{"formula": "monoclinic HfO2(-111) chlorinated to 2.3 Cl/nm² at terminal sites and 6.9 Cl/nm² at bridging sites", "case": "bis(ethylbenzene)molybdenum adsorbed, 1.31 nm² cell, gas at 10 Pa", "xc": "transition-state theory on HSE06-D3(BJ)//r²SCAN+rVV10", "remark": "not checked against measurements; an electron probably moves on adsorption; includes the strain of a crowded layer; its electronic state is in doubt", "log10 of the equilibrium fractional coverage by the intact molecule, ignoring reactions (250 °C)": -6.0}